Simulation summary

Crystal, Symmetry, Case, Functional, N(E) within ~0.2 eV of E_F [states/eV per atom], Spin polarization around the Fermi energy [%], Maximum site-projected spin moment [Bohr magnetons]
Co4Cu(10-11), "R-3m, no. 166", 8.5 Å film, PBEsol, 1.008, -69.42, 1.882